Computed values

Crystal & Space group & Functional & Remark & Result \\
\hline
NaAgPbCdCl6 & R3 & PBEsol & - & second-order elastic constant C44 10.44 GPa; highest Γ-point phonon frequency of the simulation cell 244.5 cm^-1; excess enthalpy over a mechanical mixture of R3 Na2PbCdCl6 and R3 Ag2PbCdCl6 0.561 meV/atom; VRH Poisson's ratio 0.387; longitudinal wave velocity of the polycrystalline aggregate 3.258 km/s; aggregate shear-wave velocity VS 1.399 km/s \\
VFePtPd intermetallic & I-4m2 & PET-OMat-S (machine-learned potential) & - & second-order elastic constant C44 108.7 GPa; VRH Poisson's ratio 0.282 \\
Ti2RhPtZn2 intermetallic & P-6m2 & PET-OMat-S (machine-learned potential) & - & second-order elastic constant C44 17.39 GPa; VRH Poisson's ratio 0.390; longitudinal wave velocity of the polycrystalline aggregate 4.528 km/s; aggregate shear-wave velocity VS 1.923 km/s; Debye temperature (elastic) 262.9 K \\
ZnAu3 intermetallic & Pm-3m & PBEsol & - & second-order elastic constant C44 30.88 GPa; VRH Poisson's ratio 0.435; longitudinal wave velocity of the polycrystalline aggregate 3.351 km/s; aggregate shear-wave velocity VS 1.139 km/s; Debye temperature (elastic) 152.2 K \\
LaCu2Al intermetallic & R-3m & PET-MAD-S 1.6 (machine-learned potential) & - & second-order elastic constant C44 26.91 GPa; VRH Poisson's ratio 0.325; longitudinal wave velocity of the polycrystalline aggregate 4.641 km/s; aggregate shear-wave velocity VS 2.365 km/s; Debye temperature (elastic) 292.7 K \\
SrLaAg2Si2 (strontium lanthanum silver silicide) & P-3m1 & SevenNet-0 (machine-learned potential) & - & second-order elastic constant C44 21.25 GPa; VRH Poisson's ratio 0.334; longitudinal wave velocity of the polycrystalline aggregate 3.710 km/s; aggregate shear-wave velocity VS 1.854 km/s; Debye temperature (elastic) 212.7 K \\
YTlPbI6 (yttrium thallium lead iodide) & P312 & PET-OMat-S (machine-learned potential) & - & second-order elastic constant C44 4.23 GPa; VRH Poisson's ratio 0.327; longitudinal wave velocity of the polycrystalline aggregate 1.813 km/s; aggregate shear-wave velocity VS 0.919 km/s; Debye temperature (elastic) 84.07 K \\
Zn4Pt2InAl & P-6m2 & PET-OMAD-S (machine-learned potential) & - & second-order elastic constant C44 18.21 GPa; VRH Poisson's ratio 0.391; longitudinal wave velocity of the polycrystalline aggregate 3.985 km/s; aggregate shear-wave velocity VS 1.688 km/s; Debye temperature (elastic) 224.2 K \\
YZrP2 (yttrium zirconium phosphide) & R-3m & PET-MAD-S 1.6 (machine-learned potential) & - & second-order elastic constant C44 85.06 GPa; VRH Poisson's ratio 0.260; longitudinal wave velocity of the polycrystalline aggregate 6.038 km/s; aggregate shear-wave velocity VS 3.439 km/s; Debye temperature (elastic) 415.3 K \\
WRu2Ir intermetallic & P4/mmm & SevenNet-0 (machine-learned potential) & - & second-order elastic constant C44 127.3 GPa; VRH Poisson's ratio 0.370; longitudinal wave velocity of the polycrystalline aggregate 5.112 km/s; aggregate shear-wave velocity VS 2.324 km/s; Debye temperature (elastic) 319.0 K \\
Hf2TiN & P63/mmc & MACE-MPA-0 (machine-learned potential) & - & second-order elastic constant C44 61.13 GPa; VRH Poisson's ratio 0.293; longitudinal wave velocity of the polycrystalline aggregate 5.102 km/s; aggregate shear-wave velocity VS 2.759 km/s; Debye temperature (elastic) 361.4 K \\
BaSr2Cu intermetallic & P4mm & PET-OMAD-S (machine-learned potential) & - & second-order elastic constant C44 8.65 GPa; VRH Poisson's ratio 0.271; longitudinal wave velocity of the polycrystalline aggregate 2.655 km/s; aggregate shear-wave velocity VS 1.488 km/s; Debye temperature (elastic) 145.1 K \\
NiPdZn5 intermetallic & P4/mmm & MACE-MPA-0 (machine-learned potential) & doubtful: it relaxed to a cell whose proportions differ from the given one's by over 8% & second-order elastic constant C44 43.13 GPa; VRH Poisson's ratio 0.390; longitudinal wave velocity of the polycrystalline aggregate 3.914 km/s; aggregate shear-wave velocity VS 1.664 km/s; Debye temperature (elastic) 228.2 K \\
Sc3PdAl3Si2 (scandium palladium aluminum silicide) & P-62m & MACE-MPA-0 (machine-learned potential) & - & second-order elastic constant C44 82.98 GPa; VRH Poisson's ratio 0.241; longitudinal wave velocity of the polycrystalline aggregate 6.798 km/s; aggregate shear-wave velocity VS 3.971 km/s; Debye temperature (elastic) 508.4 K \\
Hf2PdAg3 intermetallic & P4mm & PET-OMAD-S (machine-learned potential) & - & second-order elastic constant C44 63.86 GPa; VRH Poisson's ratio 0.393 \\
Sr2Se3 (strontium selenide) & I41md & PET-OMat-S (machine-learned potential) & - & second-order elastic constant C44 10.04 GPa; VRH Poisson's ratio 0.317; longitudinal wave velocity of the polycrystalline aggregate 3.367 km/s; aggregate shear-wave velocity VS 1.744 km/s; Debye temperature (elastic) 189.4 K \\